{"compound": "non-crystalline SiBN:H (16 at.% Si, 43 at.% B, 27 at.% N and 14 at.% H, density 2.610 g/cm³)", "method": "r2SCAN+rVV10", "remark": "a learned potential made the glass", "Young's modulus [GPa]": 243.449, "mean coordination number": 4.130, "avg. bond length [Å]": 1.725, "energy of formation [eV atom⁻¹]": -0.374, "pressure [GPa]": 8.187}